Task: estimate the DFT-HSE06 result for the CdSnAs₂(101) [I4̄2d]/AgInSe₂(101) [I4̄2d] heterojunction, lattice match 2 (remark: this method missed its lab check).
Answer: valence offset (film less substrate) 1.01 eV and conduction offset (film less substrate) 0.30 eV

Task: estimate the r2SCAN+rVV10 result for I-42m Ag2ZnSnS4(001) on Amm2 KNbO3(100).
Answer: work of separation 0.48 J/m², shortest distance across 2.23 Å and interface dipole 2.34 eV

Task: estimate the a dielectric-dependent hybrid + spin-orbit coupling result for a β-(AlₓIn₁₋ₓ)₂O₃ (x = 0.75)/β-AlInₓGa₁₋ₓO₃ (x = 0.25) heterostructure on β-AlIn₀.₂₅Ga₀.₇₅O₃(010).
Answer: electron barrier from the first layer into the second -0.169 eV, calculated first layer's gap 6.138 eV and calculated second layer's gap 5.796 eV

Task: estimate the dielectric-dependent PBE0 result for amorphous Hf0.9Tm0.1O1.95 on 4H-SiC (remark: a learned potential made the glass; 4f levels left out).
Answer: calculated insulator gap 6.124 eV